Calculated properties

[RPBE at r²SCAN's lattice] 4H-silicon carbide, H–Mg complex (H_{i}–Mg_{Si}), polytype 4H, total charge Q = -1, local symmetry Cs: hydrogen–carbon bond distance in the defect center = 1.099 Å